At the r2SCAN+rVV10 level, ZrO₂ in the centrosymmetric, antipolar orthorhombic Pbca structure (0% biaxial strain relative to the polar phase's (111) plane, lowest-energy orientation for this phase) (remark: not checked against measurements) shows a ΔE vs. polar Pca21 film of -13.2 meV per formula unit.

At the r2SCAN ΔSCF on r2SCAN+rVV10 geometries level, an O atom (in Cl2HHfO2; bonded to O and Hf; accepting an H bond from O) of the adsorbed product of the step O-HfCl3* + H2O2 → O-HfCl2(OOH)* + HCl (earlier: HfCl4 binds at O-H and loses Cl as HCl) on α-cristobalite SiO₂(101) surface with 4.9 single silanol groups per nm² (coverage = 0.61/nm2) (remark: not checked against measurements; the product may have lower forms) shows an initial-state part of the O 1s shift (relative to O bonded to H and O in gaseous H2O2) of 0.48 eV.

At the r2SCAN+rVV10 level, a single Cu atom adsorbed on a pseudomorphic Nb bilayer on Mo(110) (remark: the added element's arrangement is assumed) shows a shortest distance to an Nb atom at the transition state of the lowest-barrier hop of 2.53 Å, a Δz from the clean surface's topmost atom, at the saddle point of the hop with the lowest activation energy of 2.06 Å, a Bader charge at the saddle point for the most favorable hop of -0.39 e and a magnitude of the Hirshfeld atomic spin population N↑ − N↓ of the adatom at the easiest hop's saddle point of 0.00 μB.

At the binary-encounter-Bethe (BEB) theory on Hartree-Fock orbitals with an ωB97M-V threshold level, gaseous CMe (name: methylcarbon) (remark: not checked against measurements) shows a maximum total ionisation cross section by electron impact of 4.96 Å² and an electron energy at the ionization cross section maximum of 73 eV.

According to HSE06 on r2SCAN geometries, an H atom (of a hydroxyl; nearest O at 1.015 and 1.59 Å; its O has Ga at 1.91 Å (which has 4 O), Zn at 2.02 Å (4 O), Zn at 2.21 Å (4 O)) at interstitial H (charge -1; as a hydroxyl; nearest metals Zn at 2.2 Å, Ga at 2.3 Å, Zn at 2.5 Å, Zn at 2.6 Å and Zn at 2.7 Å) in amorphous Ga-Zn oxide (Ga:Zn = 1:5) (remark: such values missed their lab check, which had only other elements; a learned potential made the glass; metals trap two of the electrons, and in HSE06 such forms are almost never as stable as charge +1; includes a lasting rearrangement of the glass) has a ²H quadrupole coupling constant C_Q of 0.157 MHz and an EFG tensor asymmetry of 0.14.

According to rev-vdW-DF2, the band of the antisymmetric N-H stretch of hydrogen-bonded NH2 bonded to Si (the lower in wavenumber of 2 such; 3 modes per cell) at the reacting site after the step N-MoF5* + N2H4 → N-MoF4(NHNH2)* + HF (earlier: MoF6 binds at N-H and loses F as HF; one surface proton had also moved) on β-Si₃N₄(0001) with NH₂ and NH coverages of 6.0 and 6.0 nm⁻² (cell covering 1.5 square nanometres) (remark: such values missed their lab check in r2SCAN+rVV10; the product may have lower forms) has a mean harmonic wavenumber weighted by IR intensity of 3452 cm⁻¹.

According to optB88-vdW//rev-vdW-DF2, AlCl₂I/CoAl(110) with mixed Al/Co termination (remark: the same calculation in rev-vdW-DF2 missed its lab check on binding energies; a pose with a barely broken bond is lower; some starts fell apart, so it may be short-lived) has a Gibbs free energy change on adsorption (harmonic) at 200 °C and 10 Pa of -1.14 eV, a Gibbs free energy change on adsorption (harmonic) at 300 °C and 10 Pa of -0.88 eV and a Gibbs free energy change on adsorption (harmonic) at 400 °C and 10 Pa of -0.63 eV.

At the HSE06 on r2SCAN+rVV10 geometries level, m-phase ZrO₂ (space group P21/c) with 12.5% Ge on the cation sublattice in a clustered, adjacent-site configuration (variable-cell relaxation to zero stress, Zr₂₈Ge₄O₆₄ supercell) (remark: not checked against measurements; the monoclinic phase is strongly distorted) shows an offset of the highest occupied level from that of the polar Pca2_1 phase, aligned at the anions of 0.06 eV and a ΔE_CBM vs polar Pca21 phase (anion alignment) of -0.08 eV.

According to r2SCAN ΔSCF, F substituting for O in ordered Hf₀.₅Zr₀.₅O₂ in Pc, no. 7 (polar orthorhombic phase, Hf and Zr in alternate (001) planes, charge +1, on the O site with 2 Hf at 2.04 to 2.13 Å and 1 Zr at 2.17 Å, atom: Zr with 6 O at 2.03 to 2.25 Å and 1 F at 2.32 Å, 2.3 Å from the defect) (remark: such values missed their lab check, which had only other elements) has a Zr 3d XPS chemical shift relative to the defect-free host of 0.28 eV, an initial-state term of ΔEB(Zr 3d) (defective minus perfect crystal) of 0.26 eV and a final-state term of the Zr 3d CLS (referenced to the defect-free bulk) of 0.02 eV.

According to r2SCAN+SOC + Boltzmann transport with a constant relaxation time, NaCl-type scandium arsenide (cell and coordinates from the r²SCAN meta-GGA) (remark: the same calculation in r2SCAN missed its lab check on Hall coefficients for a constant mean free path; the mean Hall coefficient's sign depends on the scattering that is assumed) has a weak-field ordinary Hall coefficient at 295 K of 0.934 ×10⁻¹⁰ m³/C.

According to r2SCAN+rVV10, yttrium–titanium co-doped tetragonal HfO₂ (P42/nmc), on 12.5% and 6.25% of cation sites respectively, with 3.12% of O sites vacant as compensation (unstressed, disorder represented by a single Hf₂₆Y₄Ti₂O₆₂ quasirandom cell) (remark: not checked against measurements; the tetragonal cell is distorted, and is tetragonal only on average) has a Hill-averaged bulk modulus of 216 GPa and a polycrystalline shear modulus in the Hill approximation of 64 GPa.

According to HSE06+D3(BJ), a Se vacancy with added 2 H near the interface of amorphous HfO2 on monolayer WSe2 (1.6 Å inside the WSe₂ monolayer, measured from interface 1) (remark: one site in one model; not checked against measurements) has an energy required to remove 2 H as free atoms, with the charge staying at 0 of 5.34 eV, an energy required to remove 2 H as free atoms, with the charge staying at -1 of 5.37 eV, an energy required to remove 2 H as free atoms, with the charge staying at -2 of 5.27 eV, a binding energy (positive if bound) relative to 2 free H atoms (Fermi level at the VBM of monolayer WSe2) of 6.36 eV, a binding energy (positive if bound) relative to 2 free H atoms (Fermi level at mid-gap of monolayer WSe2) of 5.34 eV and a binding energy (positive if bound) relative to 2 free H atoms (Fermi level at the CBM of monolayer WSe2) of 5.28 eV.